DFT results

formula & symmetry & case & functional & remark & result & experiment \\
\hline
D019 Co$_{3}$Mo & #194 & antimony on the cobalt site (SbCo), 1 in 18 & r2SCAN & doubtful & density of states within about 0.4 eV of the Fermi level 0.783 states/eV per atom; spin polarisation near the Fermi level 11.34 %; net spin moment of the cell 10.15 μB; largest spin moment on one atom 1.154 μB & - \\
InAuSb(11$\bar{2}$0) slab & #156 & 10.1 Å film & HSE06 & doubtful: it includes the strain energy of another functional's geometry & surface energy 0.54 J/m² & - \\
Zn$_{6}$Au$_{3}$Ca$_{2}$(10$\bar{1}$0) slab & #189 & 13.2 Å film & HSE06 & doubtful: it includes the strain energy of another functional's geometry & surface energy 0.91 J/m² & - \\
NbVO5 & Pnma & P substituting for O (site 4 of 4), 1 in 20 & r2SCAN & - & net spin moment of the cell 1 μB; largest spin moment on one atom 0.430 μB & - \\
Al$_{2}$AuRh$_{2}$MnTi$_{2}$ & #115 & - & HSE06 & - & density of states within about 0.4 eV of the Fermi level 0.258 states/eV per atom & - \\
AlTi$_{4}$SiN$_{2}$(11$\bar{2}$0) slab & #187 & 7.4 Å film & LDA & - & work function 3.50 eV & - \\
PdVTe$_{4}$ & #8 & two-dimensional crystal, 2 layers & HSE03 & - & calculated band gap 0.00 eV & - \\
CdMgSSe(010) slab & #8 & 6.3 Å film & HSE06 & - & mean distance to the nearest neighbour 2.463 Å; distance between the film's outermost nuclei 4.633 Å; shortest distance between two atoms 2.364 Å & - \\
modified spinel Mg$_{2}$SiO$_{4}$ & - & niobium on the silicon site (NbSi), 1 in 4 & PBEsol+SOC & - & net spin moment of the cell 0.996 μB; largest spin moment on one atom 0.668 μB; largest orbital moment on one atom, in size 0.056 μB & - \\
CsNaZnS2 & - & (001) film, about 8 Å thick (on the ordered crystal's own axes), with Te for the outermost S & PBEsol+D3(BJ) & - & electron affinity 2.91 eV & - \\
ZnIr$_{3}$ & #44 & - & PBEsol & - & volume 13.9 Å³ per atom & - \\
CoIrTa(10$\bar{1}$0) slab & #194 & 7.3 Å film & HSE06 & - & calculated band gap 0.00 eV & - \\
RhRu$_{2}$(10$\bar{1}$0) slab & #164 & 9.3 Å film & LDA & - & work function 5.00 eV & - \\
IrNiCu2 & P4mm & (110) surface, 3.7 Å film & r2SCAN & - & mean distance to the nearest neighbour 2.433 Å; distance between the film's outermost nuclei 1.798 Å; shortest distance between two atoms 2.424 Å & - \\
Pb$_{6}$MgS$_{7}$(100) slab & #12 & 12.9 Å film & MACE-MPA-0 (machine-learned potential) & - & surface energy 0.16 J/m² & - \\
ZrTiCu & Cm & - & PBEsol & - & calculated band gap 0.00 eV & - \\
AgFeO2 & - & (001) film, about 10 Å thick (on the ordered crystal's own axes), with Na for the outermost Ag & PBEsol & - & density of states within about 0.2 eV of the Fermi level 0.369 states/eV per atom; spin polarisation near the Fermi level -95.51 %; largest spin moment on one atom 2.405 μB & - \\
GeS2 & P42/nmc & Ta substituting for Ge, 1 in 8 & LDA & doubtful & calculated widest gap near the Fermi level 0.212 eV & undoped GeS2 (phase not stated): band gap 3.4 eV \\
CuAg3Bi2O6 & Pc & - & SevenNet-0 (machine-learned potential) & - & formation energy -0.64 eV per atom & - \\
Sn$_{3}$TaSSe$_{7}$ & #6 & two-dimensional crystal, 1 layer & rVV10 & - & formation energy -0.34 eV per atom & - \\
ZnPdPtSc & #119 & - & r2SCAN & - & density of states within about 0.4 eV of the Fermi level 0.388 states/eV per atom & - \\
hcp Co & #194 & substitutional aluminum dopant (AlCo), 1 in 36 & r²SCAN+rVV10 & doubtful & net spin moment of the cell 59.71 μB & - \\
CoPd6Zn & P4/mmm & neutral O interstitial, 32-atom cell, from the pure elements & r2SCAN & - & formation energy 0.50 eV & - \\
CdMg$_{4}$Te$_{5}$ & #160 & neutral vacant tellurium site (VTe) (site 3 of 5), 30-atom cell & HSE06 & - & mean outward shift of the defect site's first shell of neighbours -0.328 Å; largest shift of a host atom 0.481 Å & - \\
CuMn4GaSe8 & I-4m2 & neutral Se vacancy (next to 1 Ga and 3 Mn), 28-atom cell, from the pure elements & LDA & doubtful: it includes the strain energy of another functional's geometry & formation energy 2.17 eV & - \\
ScHf2Pt2 & P4/mbm & - & optB88-vdW & - & density of states within about 0.4 eV of the Fermi level 0.941 states/eV per atom & - \\
ZnCdSc$_{4}$O$_{8}$ & #216 & neutral native oxygen interstitial ($\mathrm{O_{i}}$), 28-atom cell & r2SCAN & - & calculated widest gap near the Fermi level 3.371 eV; calculated gap between filled and empty levels 3.371 eV & - \\
Nb$_{2}$CuSe$_{6}$ & - & antimony on the selenium site (SbSe) (site 2 of 3) in a sheet, 1 in 18 & r2SCAN & - & substitution energy 1.49 eV & - \\
AgLa$_{3}$O$_{6}$(110) slab & #10 & 6.4 Å film & r2SCAN & - & electron affinity 3.98 eV & - \\
antiperovskite TlCa$_{3}$N & - & cadmium on the calcium site (CdCa), 1 in 24 & optB88-vdW & doubtful & density of states within about 0.4 eV of the Fermi level 0.669 states/eV per atom & - \\
Zn$_{3}$Hg$_{3}$SeS$_{3}$Te$_{2}$ & #8 & - & PET-OMat-S (machine-learned potential) & - & shear modulus (Hill average) 18.42 GPa; Young's modulus (Hill average) 48.85 GPa; highest zone-centre vibration of the computed cell 279.4 cm⁻¹; energy of mixing from Hg3Zn3Se4Te2 and Hg3Zn3S4Te2 in the Cm structure 0.017 meV/atom; Poisson's ratio (Hill average) 0.326; longitudinal speed of sound in a polycrystal 3.378 km/s & - \\
Bi$_{5}$PtSr$_{8}$ & #82 & neutral native platinum interstitial ($\mathrm{Pt_{i}}$), 28-atom cell & r2SCAN & - & largest shift of a host atom 0.402 Å & - \\